orthorhombic TlSbO4 (0 1 0) surface in #65, 10.8 Å film by DFT (r2SCAN) => surface energy 0.49 J/m²